Simulation summary

1. gaseous InF3(C2H4), name: (ethylene)trifluoroindium: binary-encounter-Bethe (BEB) theory on G0W0 levels//ωB97X-D3(BJ) (remark: not checked against measurements) σ_ion (total, electron impact, 15 eV) 0.427 Å², σ_ion (total, electron impact, 20 eV) 2.55 Å², σ_ion (total, electron impact, 30 eV) 6.30 Å², σ_ion (total, electron impact, 50 eV) 10.4 Å², σ_ion (total, electron impact, 70 eV) 11.9 Å², σ_ion (total, electron impact, 100 eV) 12.4 Å²